Computed values

Q: What does r2SCAN meta-GGA give for Y4As2S3 (#187)?
A: The incompressibility is 69 GPa.

Q: What does PET-OMat-S (machine-learned potential) give for Ru2PtNi2Si10 (R3m)?
A: The incompressibility is 148 GPa.